First-principles data

formula; symmetry; case; method; remark; result
3C-SiC; F-43m; La_C center, charge +3, La relaxed off the site, no free-carrier scattering; PBEsol (partly with r²SCAN force constants) + T-matrix and Boltzmann transport; "the same calculation in r2SCAN missed its lab check on dopants that give free carriers; the defect's scattering is probably a little low; may not be converged in the phonon mesh; rough, as it's largely extrapolated to long waves; from a small supercell, whose images affect the defect strongly"; κ_lat(300 K) at a defect concentration of 1×10²¹ cm⁻³ 35.4 W m-1 K-1
wurtzite BeO; P63mc; Sb_Be center, charge +1, no free-carrier scattering, 1e20 defects/cm³, averaged over directions; r²SCAN + T-matrix and Boltzmann transport; "this method missed its lab check on dopants that give free carriers; the defect's scattering is probably a little low"; "lattice thermal conductivity (T = 300 K, boundary mean free path Λb = 20 nm) 38.2 W m-1 K-1; lattice thermal conductivity (T = 300 K, boundary mean free path Λb = 100 nm) 71.6 W m-1 K-1; lattice thermal conductivity (T = 300 K, boundary mean free path Λb = 1000 nm) 95.4 W m-1 K-1"
beta-Si3N4; P63/m; As_N center, 6h N site, charge +2, As relaxed off the site, like an interstitial beside a vacancy, no free-carrier scattering, 1e20 defects/cm³, averaged over directions; HSE06 (partly with r²SCAN force constants) + T-matrix and Boltzmann transport; "the same calculation in r2SCAN missed its lab check on dopants that give free carriers; the defect's scattering is probably a little low; this method makes the pure crystal's conductivity far too high"; lattice thermal conductivity κL at room temperature including only the force-constant perturbation of the defect 69.6 W m-1 K-1
c-BN; -; N vacancy, charge +3, no free-carrier scattering, 1e20 defects/cm³; r²SCAN + T-matrix and Boltzmann transport; "this method missed its lab check on dopants that give free carriers; the defect's scattering is probably a little low; a lower structure may have been missed; this charge state may not be the stable one"; "lattice thermal conductivity (T = 300 K, boundary mean free path Λb = 20 nm) 48.6 W m-1 K-1; lattice thermal conductivity (T = 300 K, boundary mean free path Λb = 100 nm) 107 W m-1 K-1; lattice thermal conductivity (T = 300 K, boundary mean free path Λb = 1000 nm) 197 W m-1 K-1"
zinc-blende GaAs; F-43m; vacancy on Ga's site, charge -3, no free-carrier scattering; PBEsol (partly with r²SCAN force constants) + T-matrix and Boltzmann transport; "the same calculation in r2SCAN missed its lab check on dopants that give free carriers; the defect's scattering is probably a little low; the change in the bonds probably reaches beyond the atoms calculated; from a small supercell, whose images affect the defect strongly; a lower structure may have been missed; this charge state may not be the stable one"; "κ_lat(300 K) at a defect concentration of 1×10¹⁷ cm⁻³ 35.8 W m-1 K-1; lattice thermal conductivity (LTC) with 1 × 10^18 defects/cm^3 at room temperature 35.0 W m-1 K-1; kL (300 K, defect conc. 1e19 cm⁻³) 29.5 W m-1 K-1; phononic thermal conductivity at room temperature with 1 × 10²⁰ defects per cubic centimeter 15.6 W m-1 K-1; κ_lat(300 K) at a defect concentration of 1×10²¹ cm⁻³ 5.59 W m-1 K-1"
Si; -; O_Si center, charge -1, 1 unpaired electron, O relaxed off the site, like an interstitial beside a vacancy, no free-carrier scattering, 1e20 defects/cm³; r²SCAN + T-matrix and Boltzmann transport; "this method missed its lab check on dopants that give free carriers; leaves out scattering by the defect's spin or reorientation"; "phonon thermal conductivity at room temperature with the defect's mass mismatch but unchanged force constants 153 W m-1 K-1; lattice thermal conductivity κL at room temperature including only the force-constant perturbation of the defect 62.9 W m-1 K-1"
rutile SnO2; P42/mnm; Fe_Sn center, charge +1, 3 unpaired electrons, no free-carrier scattering, 1e20 defects/cm³, averaged over directions; PBEsol (partly with r²SCAN force constants) + T-matrix and Boltzmann transport; "the same calculation in r2SCAN missed its lab check on dopants that give free carriers; the defect's scattering is probably a little low; leaves out scattering by the defect's spin or reorientation; the change in the bonds probably reaches beyond the atoms calculated; sensitive to a small gap between the defect's levels"; "lattice thermal conductivity (T = 300 K, boundary mean free path Λb = 20 nm) 9.31 W m-1 K-1; lattice thermal conductivity (T = 300 K, boundary mean free path Λb = 100 nm) 16.3 W m-1 K-1; lattice thermal conductivity (T = 300 K, boundary mean free path Λb = 1000 nm) 24.6 W m-1 K-1"
zinc-blende InP; F-43m; Na on In's site, charge -2, no free-carrier scattering; r²SCAN + T-matrix and Boltzmann transport; "this method missed its lab check on dopants that give free carriers; the defect's scattering is probably a little low"; "κ_lat(300 K) at a defect concentration of 1×10¹⁷ cm⁻³ 63.6 W m-1 K-1; lattice thermal conductivity (LTC) with 1 × 10^18 defects/cm^3 at room temperature 59.0 W m-1 K-1; kL (300 K, defect conc. 1e19 cm⁻³) 40.4 W m-1 K-1; phononic thermal conductivity at room temperature with 1 × 10²⁰ defects per cubic centimeter 19.3 W m-1 K-1; κ_lat(300 K) at a defect concentration of 1×10²¹ cm⁻³ 7.37 W m-1 K-1"
zinc-blende InAs; F-43m; Si on As's site, charge -1, no free-carrier scattering, 1e20 defects/cm³; PBEsol (partly with r²SCAN force constants) + T-matrix and Boltzmann transport; "the same calculation in r2SCAN missed its lab check on dopants that give free carriers; the defect's scattering is probably a little low; the host's gap nearly or wholly closes in this functional"; lattice thermal conductivity κL at room temperature including only the force-constant perturbation of the defect 18.7 W m-1 K-1
zinc-blende AlP; -; H_P center, neutral, H relaxed off the site, like an interstitial beside a vacancy, 1e20 defects/cm³; r²SCAN + T-matrix and Boltzmann transport; this method missed its lab check; "lattice thermal conductivity (T = 300 K, boundary mean free path Λb = 20 nm) 9.91 W m-1 K-1; lattice thermal conductivity (T = 300 K, boundary mean free path Λb = 100 nm) 17.5 W m-1 K-1; lattice thermal conductivity (T = 300 K, boundary mean free path Λb = 1000 nm) 26.0 W m-1 K-1"
zinc indium gallium oxide ZnInGaO4; R3m; Li_Ga center, ordered model, charge -2, no free-carrier scattering, 1e20 defects/cm³, averaged over directions; PBEsol (partly with r²SCAN force constants) + T-matrix and Boltzmann transport; "the same calculation in r2SCAN missed its lab check on dopants that give free carriers; the defect's scattering is probably a little low; the real, disordered material conducts heat much less well"; "lattice thermal conductivity (T = 300 K, boundary mean free path Λb = 20 nm) 4.84 W m-1 K-1; lattice thermal conductivity (T = 300 K, boundary mean free path Λb = 100 nm) 8.34 W m-1 K-1; lattice thermal conductivity (T = 300 K, boundary mean free path Λb = 1000 nm) 13.9 W m-1 K-1"
gallium phosphide GaP; -; Zr_Ga center, charge +1, no free-carrier scattering, 1e20 defects/cm³; PBEsol (partly with r²SCAN force constants) + T-matrix and Boltzmann transport; "the same calculation in r2SCAN missed its lab check on dopants that give free carriers; from a small supercell, whose images affect the defect strongly"; phonon thermal conductivity at room temperature with the defect's mass mismatch but unchanged force constants 80.9 W m-1 K-1
gallium nitride GaN; -; Mg_Ga center, charge -1, no free-carrier scattering, 1e20 defects/cm³, averaged over directions; r²SCAN + T-matrix and Boltzmann transport; "this method missed its lab check on dopants that give free carriers; the defect's scattering is probably a little low"; "lattice thermal conductivity (T = 300 K, boundary mean free path Λb = 20 nm) 18.3 W m-1 K-1; lattice thermal conductivity (T = 300 K, boundary mean free path Λb = 100 nm) 44.9 W m-1 K-1; lattice thermal conductivity (T = 300 K, boundary mean free path Λb = 1000 nm) 95.1 W m-1 K-1"
C; Fd-3m; Pd_C center, charge +1, 1 unpaired electron, no free-carrier scattering, 1e20 defects/cm³; PBEsol (partly with r²SCAN force constants) + T-matrix and Boltzmann transport; "the same calculation in r2SCAN missed its lab check on dopants that give free carriers; leaves out scattering by the defect's spin or reorientation; rough, as its spin state depends on the k-points"; "lattice thermal conductivity (T = 300 K, boundary mean free path Λb = 20 nm) 61.9 W m-1 K-1; lattice thermal conductivity (T = 300 K, boundary mean free path Λb = 100 nm) 157 W m-1 K-1; lattice thermal conductivity (T = 300 K, boundary mean free path Λb = 1000 nm) 263 W m-1 K-1"
AlSb; F-43m; Zn on Al's site, charge -1, no free-carrier scattering, 1e20 defects/cm³; r²SCAN + T-matrix and Boltzmann transport; "this method missed its lab check on dopants that give free carriers; the defect's scattering is probably a little low"; lattice thermal conductivity κL at room temperature including only the force-constant perturbation of the defect 52.5 W m-1 K-1
alpha-Al2O3; R-3c; interstitial Si, charge +4, no free-carrier scattering, 1e20 defects/cm³, averaged over directions; HSE06 (partly with r²SCAN force constants) + T-matrix and Boltzmann transport; "the same calculation in r2SCAN missed its lab check on dopants that give free carriers; the defect's scattering is probably a little low"; LTC at room temperature with the defect modelled as massless and altering only the interatomic force constants 27.1 W m-1 K-1